crystal; space group; method; remark; result
brownmillerite Sr2In2O5; Ima2; r2SCAN with spin–orbit coupling; -; undoped carriers of each sign (900 K) 5.9e+15 per cm³
Pb3O4; Pbam; r2SCAN with spin–orbit coupling; -; "undoped carriers of each sign (600 K) 1.6e+14 per cm³; undoped carriers of each sign (900 K) 2.3e+16 per cm³"
Cu3 K1 Se2; C2/m; r2SCAN with spin–orbit coupling; The undoped crystal's own electrons and holes change the coefficient by 10 μV/K or more up to 10¹⁹ per cm³ at 600 K and up to 10²⁰ at 900 K, and the second set's often at heavier doping and lower temperature too. Those values, of which some even have their sign reversed, hang on the gap, and on giving electrons and holes the same relaxation time. r2SCAN usually makes a gap too narrow. HSE06 gives these bands a gap of 1.02 eV; "undoped carriers of each sign (300 K) 1e+16 per cm³; undoped carriers of each sign (600 K) 1.2e+18 per cm³; undoped carriers of each sign (900 K) 7.6e+18 per cm³"
ordered HgGeAs1.5P0.5; C2; r2SCAN with spin–orbit coupling; The undoped crystal's own electrons and holes change the coefficient by 10 μV/K or more up to 10¹⁹ per cm³ at 300 K, up to 10¹⁹ at 600 K and up to 10²⁰ at 900 K, and the second set's often at heavier doping and lower temperature too. Those values, of which some even have their sign reversed, hang on the gap, and on giving electrons and holes the same relaxation time. r2SCAN usually makes a gap too narrow. HSE06 gives these bands a gap of 0.04 eV; "undoped carriers of each sign (300 K) 9.6e+17 per cm³; undoped carriers of each sign (600 K) 3.9e+18 per cm³; undoped carriers of each sign (900 K) 9.5e+18 per cm³"
α-NaFeO2-type SrHfN2; -; r2SCAN with spin–orbit coupling; The undoped crystal's own electrons and holes change the coefficient by 10 μV/K or more up to 10¹⁸ per cm³ at 600 K and up to 10¹⁹ at 900 K, and the second set's often at heavier doping and lower temperature too. Those values, of which some even have their sign reversed, hang on the gap, and on giving electrons and holes the same relaxation time. r2SCAN usually makes a gap too narrow. HSE06 gives these bands a gap of 1.13 eV; "undoped carriers of each sign (300 K) 1.4e+14 per cm³; undoped carriers of each sign (600 K) 1.4e+17 per cm³; undoped carriers of each sign (900 K) 2.1e+18 per cm³"
Fe1 P1 Se1; P21/c; r2SCAN with spin–orbit coupling; The undoped crystal's own electrons and holes change the coefficient by 10 μV/K or more up to 10¹⁸ per cm³ at 300 K, up to 10²⁰ at 600 K and up to 10²⁰ at 900 K, and the second set's often at heavier doping and lower temperature too. Those values, of which some even have their sign reversed, hang on the gap, and on giving electrons and holes the same relaxation time. r2SCAN usually makes a gap too narrow. HSE06 gives these bands a gap of 0.94 eV; "undoped carriers of each sign (300 K) 2.4e+17 per cm³; undoped carriers of each sign (600 K) 1.3e+19 per cm³; undoped carriers of each sign (900 K) 7.5e+19 per cm³"
Ag1 Au1 F6; R-3; HSE06 with spin–orbit coupling; -; undoped carriers of each sign (900 K) 1.6e+17 per cm³
As1 Pd1 Y1; Pnma; HSE06 with spin–orbit coupling; -; "undoped carriers of each sign (300 K) 5.2e+18 per cm³; undoped carriers of each sign (600 K) 2.3e+19 per cm³; undoped carriers of each sign (900 K) 5.2e+19 per cm³"
Sn4 Sr1 Te5; Immm; r2SCAN with spin–orbit coupling; The undoped crystal's own electrons and holes change the coefficient by 10 μV/K or more up to 10¹⁸ per cm³ at 600 K and up to 10¹⁹ at 900 K, and the second set's often at heavier doping and lower temperature too. Those values hang on the gap, and on giving electrons and holes the same relaxation time. r2SCAN usually makes a gap too narrow. HSE06 gives these bands a gap of 0.48 eV; "undoped carriers of each sign (300 K) 3e+15 per cm³; undoped carriers of each sign (600 K) 4e+17 per cm³; undoped carriers of each sign (900 K) 4e+18 per cm³"
beta-HfNI; -; r2SCAN with spin–orbit coupling; The undoped crystal's own electrons and holes change the coefficient by 10 μV/K or more up to 10¹⁸ per cm³ at 900 K, and the second set's often at heavier doping and lower temperature too. Those values hang on the gap, and on giving electrons and holes the same relaxation time. r2SCAN usually makes a gap too narrow. HSE06 gives these bands a gap of 1.32 eV; "undoped carriers of each sign (600 K) 3.1e+16 per cm³; undoped carriers of each sign (900 K) 8.1e+17 per cm³"
Bi1 Pd2 Y1; Fm-3m; r2SCAN with spin–orbit coupling; The undoped crystal's own electrons and holes change the coefficient by 10 μV/K or more up to 10²¹ per cm³ at 300 K, up to 10²¹ at 600 K and up to 10²¹ at 900 K, and the second set's often at heavier doping and lower temperature too. Those values hang on the overlap, and on giving electrons and holes the same relaxation time. HSE06 gives these bands no gap; "undoped carriers of each sign (300 K) 8.3e+20 per cm³; undoped carriers of each sign (600 K) 9.2e+20 per cm³; undoped carriers of each sign (900 K) 1.1e+21 per cm³"
Ba1 P3; C2/m; HSE06 with spin–orbit coupling; -; "undoped carriers of each sign (600 K) 1.4e+15 per cm³; undoped carriers of each sign (900 K) 1.2e+17 per cm³"
Bi1 In1 S2; C2/m; HSE06 with spin–orbit coupling; -; "undoped carriers of each sign (300 K) 9.4e+19 per cm³; undoped carriers of each sign (600 K) 1.1e+20 per cm³; undoped carriers of each sign (900 K) 1.4e+20 per cm³"
Cd1 Cu2 S2 Si1 Te2; C2; HSE06 with spin–orbit coupling; -; undoped carriers of each sign (900 K) 1.7e+15 per cm³
Rh1 S1 Sb1; P213; r2SCAN with spin–orbit coupling; The undoped crystal's own electrons and holes change the coefficient by 10 μV/K or more up to 10¹⁸ per cm³ at 900 K, and the second set's often at heavier doping and lower temperature too. Those values hang on the gap, and on giving electrons and holes the same relaxation time. r2SCAN usually makes a gap too narrow. HSE06 gives these bands a gap of 1.43 eV; "undoped carriers of each sign (600 K) 1.6e+16 per cm³; undoped carriers of each sign (900 K) 8.8e+17 per cm³"
Cu2ZnSnTeSe3; Cm; r2SCAN with spin–orbit coupling; The undoped crystal's own electrons and holes change the coefficient by 10 μV/K or more up to 10¹⁹ per cm³ at 300 K, up to 10²⁰ at 600 K and up to 10²⁰ at 900 K, and the second set's often at heavier doping and lower temperature too. Those values, of which some even have their sign reversed, hang on the overlap, and on giving electrons and holes the same relaxation time. r2SCAN can close a real gap. HSE06 gives these bands a gap of 0.48 eV; "undoped carriers of each sign (300 K) 5.6e+18 per cm³; undoped carriers of each sign (600 K) 2e+19 per cm³; undoped carriers of each sign (900 K) 4.8e+19 per cm³"
Ag1 Hg2 In1 Se4; Cm; r2SCAN with spin–orbit coupling; The undoped crystal's own electrons and holes change the coefficient by 10 μV/K or more up to 10¹⁹ per cm³ at 300 K, up to 10²⁰ at 600 K and up to 10²⁰ at 900 K, and the second set's often at heavier doping and lower temperature too. Those values, of which some even have their sign reversed, hang on the gap, and on giving electrons and holes the same relaxation time. r2SCAN usually makes a gap too narrow. HSE06 gives these bands a gap of 0.23 eV; "undoped carriers of each sign (300 K) 3.4e+18 per cm³; undoped carriers of each sign (600 K) 1.1e+19 per cm³; undoped carriers of each sign (900 K) 2.2e+19 per cm³"
SrAg2Ge2; I4/mmm; r2SCAN with spin–orbit coupling; The undoped crystal's own electrons and holes change the coefficient by 10 μV/K or more up to 10²⁰ per cm³ at 300 K, up to 10²¹ at 600 K and up to 10²¹ at 900 K, and the second set's often at heavier doping and lower temperature too. Those values hang on the overlap, and on giving electrons and holes the same relaxation time. r2SCAN can close a real gap; "undoped carriers of each sign (300 K) 6.2e+21 per cm³; undoped carriers of each sign (600 K) 6.2e+21 per cm³; undoped carriers of each sign (900 K) 6.2e+21 per cm³"
triclinic RhBi2; -; HSE06 with spin–orbit coupling; -; "undoped carriers of each sign (300 K) 2.5e+20 per cm³; undoped carriers of each sign (600 K) 3.2e+20 per cm³; undoped carriers of each sign (900 K) 4.3e+20 per cm³"
pyrochlore Ca2Sb2O7; -; r2SCAN with spin–orbit coupling; The undoped crystal's own electrons and holes change the coefficient by 10 μV/K or more up to 10¹⁹ per cm³ at 600 K and up to 10²⁰ at 900 K, and the second set's often at heavier doping and lower temperature too. Those values, of which some even have their sign reversed, hang on the gap, and on giving electrons and holes the same relaxation time. r2SCAN usually makes a gap too narrow. HSE06 gives these bands a gap of 1.44 eV; "undoped carriers of each sign (600 K) 5.3e+17 per cm³; undoped carriers of each sign (900 K) 6e+18 per cm³"
Ag4 Sb2 Sr1; R-3m; r2SCAN with spin–orbit coupling; The undoped crystal's own electrons and holes change the coefficient by 10 μV/K or more up to 10²¹ per cm³ at 300 K, up to 10²¹ at 600 K and up to 10²¹ at 900 K, and the second set's often at heavier doping and lower temperature too. Those values, of which some even have their sign reversed, hang on the overlap, and on giving electrons and holes the same relaxation time. r2SCAN can close a real gap. HSE06 gives these bands no gap; "undoped carriers of each sign (300 K) 4.9e+20 per cm³; undoped carriers of each sign (600 K) 5.1e+20 per cm³; undoped carriers of each sign (900 K) 5.5e+20 per cm³"
Al1 Cu1 Se1 Te1; Cc; r2SCAN with spin–orbit coupling; -; undoped carriers of each sign (900 K) 3.3e+15 per cm³
ordered Hg0.5Cd0.25Zn0.25S; I-42m; r2SCAN with spin–orbit coupling; The undoped crystal's own electrons and holes change the coefficient by 10 μV/K or more up to 10¹⁸ per cm³ at 900 K, and the second set's often at heavier doping and lower temperature too. Those values hang on the gap, and on giving electrons and holes the same relaxation time. r2SCAN usually makes a gap too narrow. HSE06 gives these bands a gap of 1.38 eV; "undoped carriers of each sign (600 K) 1.3e+16 per cm³; undoped carriers of each sign (900 K) 3e+17 per cm³"
Ba1 Ca2 Te3; P-3m1; r2SCAN with spin–orbit coupling; -; undoped carriers of each sign (900 K) 5.2e+15 per cm³
Cu1 Ga1 I4; I-4; r2SCAN with spin–orbit coupling; -; undoped carriers of each sign (900 K) 4.8e+15 per cm³
Pd1 Se2; C2/c; r2SCAN with spin–orbit coupling; The undoped crystal's own electrons and holes change the coefficient by 10 μV/K or more up to 10¹⁹ per cm³ at 300 K, up to 10²⁰ at 600 K and up to 10²¹ at 900 K, and the second set's often at heavier doping and lower temperature too. Those values, of which some even have their sign reversed, hang on the gap, and on giving electrons and holes the same relaxation time. r2SCAN usually makes a gap too narrow. HSE06 gives these bands a gap of 0.71 eV; "undoped carriers of each sign (300 K) 2.6e+18 per cm³; undoped carriers of each sign (600 K) 3.5e+19 per cm³; undoped carriers of each sign (900 K) 1.1e+20 per cm³"
Pt4 Sb4 Ti3; I-42m; r2SCAN with spin–orbit coupling; The undoped crystal's own electrons and holes change the coefficient by 10 μV/K or more up to 10¹⁹ per cm³ at 900 K, and the second set's often at heavier doping and lower temperature too. Those values hang on the gap, and on giving electrons and holes the same relaxation time. HSE06 gives these bands a gap of 1.37 eV; "undoped carriers of each sign (600 K) 4.6e+16 per cm³; undoped carriers of each sign (900 K) 1.9e+18 per cm³"
Cu1 O4 V1; Imma; HSE06 with spin–orbit coupling; -; undoped carriers of each sign (900 K) 6.6e+15 per cm³
chalcopyrite ZnGeSb2; I-42d; HSE06 with spin–orbit coupling; -; "undoped carriers of each sign (300 K) 4e+14 per cm³; undoped carriers of each sign (600 K) 1.7e+17 per cm³; undoped carriers of each sign (900 K) 1.9e+18 per cm³"
Ba2 S5 Zn1 Zr1; Cmc21; HSE06 with spin–orbit coupling; -; undoped carriers of each sign (900 K) 2.5e+15 per cm³
NiAs-type MgTe; P63/mmc; r2SCAN with spin–orbit coupling; The undoped crystal's own electrons and holes change the coefficient by 10 μV/K or more up to 10¹⁸ per cm³ at 900 K, and the second set's often at heavier doping and lower temperature too. Those values hang on the gap, and on giving electrons and holes the same relaxation time. r2SCAN usually makes a gap too narrow. HSE06 gives these bands a gap of 1.24 eV; "undoped carriers of each sign (600 K) 5.6e+14 per cm³; undoped carriers of each sign (900 K) 4.7e+16 per cm³"
Cu4Al; P213; HSE06 with spin–orbit coupling; -; "undoped carriers of each sign (300 K) 3.1e+21 per cm³; undoped carriers of each sign (600 K) 3.1e+21 per cm³; undoped carriers of each sign (900 K) 3.1e+21 per cm³"